DFT results

the reaction HCOOH* → HCOO* + H* on Ru(0001) precovered with 1.3 (Cp) per nm², 1.59 nm² cell by RPBE//rev-vdW-DF2 (remark: the clean surface's cell may differ in width) → transition-state energy relative to that on the clean surface, both referenced to the gas phase -0.03 eV